## HCOOH on MeCp-covered Ru(0001) (MeCp coverage 1.9 nm⁻²), A = 1.59 nm²
rev-vdW-DF2 results
d_min(O–Ru), adsorbate O to surface Ru: 2.20 Å
longest O-C bond length in the adsorbate: 1.31 Å
adsorbate C–H bond length: 1.10 Å
adsorbate O–H bond length: 1.04 Å